Calculated properties

Q: What does DFT (r2SCAN) give for the Mn-Ti complex formed by replacing two Al atoms with one Mn and one Ti in aluminum (Fm-3m) (108-site supercell, 4.91 Å apart, on lattice sites 4.88 Å apart, sharing 2 host neighbours, antiparallel moments)?
A: The shortest Ti-Al distance is 2.80 Å and the displacement of Ti off the lattice site is 0.01 Å.